FeRuP (space group P-62m) by r2SCAN → lead of parallel spins over the best other order 12 meV per magnetic atom
HgBrCl (space group No. 62) by r2SCAN+rVV10 → magnetic moment 0.0 μB per atom